First-principles data

Q: What does r²SCAN + spin-orbit coupling give for Rb2BaPt2(CN)8 (P4/mmm)?
A: The spin-orbit-induced spin splitting in the valence band is 0.00 meV, the coefficient α of the SOC-induced valence-band spin splitting is 0.00 eV Å, the spin-splitting energy ΔE (CB) is 0.00 meV and the spin-splitting strength α in the conduction band is 0.00 eV Å.

Task: estimate the r²SCAN + spin-orbit coupling result for LiScPdGe (F-43m).
Answer: spin-orbit-induced spin splitting in the valence band 7 meV and spin-splitting energy ΔE (CB) 0.00 meV

Task: estimate the r²SCAN + spin-orbit coupling result for Bi<sub>4</sub>V<sub>2</sub>O<sub>11</sub> (Cm).
Answer: spin-orbit-induced spin splitting in the valence band 19 meV, coefficient α of the SOC-induced valence-band spin splitting 0.26 eV Å and spin-splitting energy ΔE (CB) 280 meV

Q: What does r²SCAN + spin-orbit coupling give for Na2HgZnBr6 (R32)?
A: The spin-orbit-induced spin splitting in the valence band is 15 meV, the coefficient α of the SOC-induced valence-band spin splitting is 0.07 eV Å and the spin-splitting energy ΔE (CB) is 0.00 meV.

Task: estimate the r²SCAN + spin-orbit coupling result for Rb<sub>2</sub>Sr<sub>2</sub>UO<sub>6</sub> (C2/m).
Answer: spin-orbit-induced spin splitting in the valence band 0.00 meV, coefficient α of the SOC-induced valence-band spin splitting 0.00 eV Å, spin-splitting energy ΔE (CB) 0.00 meV and spin-splitting strength α in the conduction band 0.00 eV Å

Q: What does r²SCAN + spin-orbit coupling give for K<sub>2</sub>AsHF<sub>6</sub> (P1)?
A: The spin-orbit-induced spin splitting in the valence band is 0.00 meV, the spin-splitting energy ΔE (CB) is 11 meV and the spin-splitting strength α in the conduction band is 0.13 eV Å.

Task: estimate the r²SCAN + spin-orbit coupling result for SrPbBr<sub>2</sub>F<sub>2</sub> (P4mm).
Answer: spin-orbit-induced spin splitting in the valence band 150 meV, spin-splitting energy ΔE (CB) 44 meV and spin-splitting strength α in the conduction band 0.51 eV Å

Q: What does r²SCAN + spin-orbit coupling give for MgTiPd2Bi2 (I-42d)?
A: The spin-orbit-induced spin splitting in the valence band is 0.00 meV and the spin-splitting energy ΔE (CB) is 0.00 meV.

Task: estimate the r²SCAN + spin-orbit coupling result for C<sub>10</sub>H<sub>12</sub>F<sub>6</sub>NO<sub>2</sub>P (P-1).
Answer: spin-orbit-induced spin splitting in the valence band 0.00 meV, coefficient α of the SOC-induced valence-band spin splitting 0.00 eV Å, spin-splitting energy ΔE (CB) 0.00 meV and spin-splitting strength α in the conduction band 0.00 eV Å

Task: estimate the r²SCAN + spin-orbit coupling result for ordered Ba<sub>0.5</sub>Ca<sub>0.5</sub>PbCl<sub>4</sub> (Pmmm).
Answer: spin-orbit-induced spin splitting in the valence band 0.00 meV, coefficient α of the SOC-induced valence-band spin splitting 0.00 eV Å, spin-splitting energy ΔE (CB) 0.00 meV and spin-splitting strength α in the conduction band 0.00 eV Å

Task: estimate the r²SCAN + spin-orbit coupling result for Li4Sn3Se8 (R-3m).
Answer: spin-orbit-induced spin splitting in the valence band 0.00 meV, coefficient α of the SOC-induced valence-band spin splitting 0.00 eV Å, spin-splitting energy ΔE (CB) 0.00 meV and spin-splitting strength α in the conduction band 0.00 eV Å

Task: estimate the r²SCAN + spin-orbit coupling result for Ca<sub>5</sub>GeSb<sub>2</sub> (Pnma).
Answer: spin-orbit-induced spin splitting in the valence band 0.00 meV, coefficient α of the SOC-induced valence-band spin splitting 0.00 eV Å, spin-splitting energy ΔE (CB) 0.00 meV and spin-splitting strength α in the conduction band 0.00 eV Å

Task: estimate the r²SCAN + spin-orbit coupling result for Ba<sub>3</sub>AlAs<sub>3</sub> (Cmce).
Answer: spin-orbit-induced spin splitting in the valence band 0.00 meV, coefficient α of the SOC-induced valence-band spin splitting 0.00 eV Å, spin-splitting energy ΔE (CB) 0.00 meV and spin-splitting strength α in the conduction band 0.00 eV Å

Task: estimate the r²SCAN + spin-orbit coupling result for Na<sub>4</sub>PbSi<sub>2</sub>S<sub>6</sub> (C2).
Answer: spin-orbit-induced spin splitting in the valence band 2 meV and spin-splitting energy ΔE (CB) 570 meV

Q: What does r²SCAN + spin-orbit coupling give for C<sub>18</sub>H<sub>15</sub>CrNO<sub>3</sub> (P-1)?
A: The spin-orbit-induced spin splitting in the valence band is 0.00 meV, the coefficient α of the SOC-induced valence-band spin splitting is 0.00 eV Å, the spin-splitting energy ΔE (CB) is 0.00 meV and the spin-splitting strength α in the conduction band is 0.00 eV Å.

Q: What does r²SCAN + spin-orbit coupling give for silicon monoselenide (Imma)?
A: The spin-orbit-induced spin splitting in the valence band is 0.00 meV, the coefficient α of the SOC-induced valence-band spin splitting is 0.00 eV Å, the spin-splitting energy ΔE (CB) is 0.00 meV and the spin-splitting strength α in the conduction band is 0.00 eV Å.